Formula & Symmetry & Method & Bulk modulus [GPa] \\
\hline
MgZn4Se4Te & Imm2 & GGA-PBEsol & 58 \\
Ga2In2P3As & Cmm2 & r²SCAN & 73 \\